Computed values

Crystal; Symmetry; Functional; Result
Ti2CuAl3; R-3m; r2SCAN; site-averaged Ti spin moment (incl. induced contributions) 0.91 μB
CaCuAl; Pnma; r2SCAN; "modulus of the copper nuclear quadrupole coupling e²Qq/h 25.5 MHz; highest Cu NQR frequency 12.8 MHz; electric field gradient Vzz at Al -1.18 ×10²¹ V/m²; EFG asymmetry parameter η at the Al site 0.07; modulus of the aluminum nuclear quadrupole coupling e²Qq/h 4.18 MHz; highest Al NQR frequency 1.25 MHz"
BaP5; P21/m; r2SCAN+rVV10; "average atomic basin volume of barium from Bader analysis 25.9 Å^3; average atomic basin volume of phosphorus from Bader analysis 23.8 Å^3"
Y6TcO12; R-3; r2SCAN; "electron effective mass in the ab plane 6.0 m_0; electron effective mass me* along the c direction 3.9 m_0"